DFT results

Calculations on cubic PbS(100) on top of cubic SrZrO₃(100) with r²SCAN+rVV10 yield a work of separation of 1.25 J/m², a shortest distance across of 2.71 Å and an interface dipole of 0.58 eV. Calculations on orthorhombic Ru₂Si(100) on top of orthorhombic MgTi₂O₅(001) with r²SCAN+rVV10 (remark: this method failed a lab check: work of separation) yield a work of separation of 1.81 J/m².